Computed values

Crystal & Space group & Case & Functional & Resistivity times mean free path, ρλ (along c) [10⁻¹⁶ Ω m²] \\
\hline
Hf3ON & R3m & lattice fixed to that of Hf3CN & r2SCAN & 8.518 \\
Sc3Pt2Mg & P4/mmm & - & r2SCAN & 23.96 \\
SrNiSnGe2 & I4mm & - & r2SCAN & 20.54 \\
Zr2In & P63/mmc & - & r2SCAN & 7.027 \\
LaNiGa3 & I4mm & - & r2SCAN & 14.44 \\
Y2NiZn & P4/mmm & - & r2SCAN & 16.57 \\
Ti4Mo & R-3m & - & PBEsol & 11.52 \\
Y2Au3Si & R-3m & - & r2SCAN & 11.40 \\
ZnLaPt & P4/nmm & - & PBEsol & 32.63 \\
Hf4PtZn & P4/mmm & - & r2SCAN & 19.73 \\
HfZrZn & P63/mmc & - & r2SCAN & 8.722 \\
Pt3P2 & P-4m2 & - & PBEsol & 12.53 \\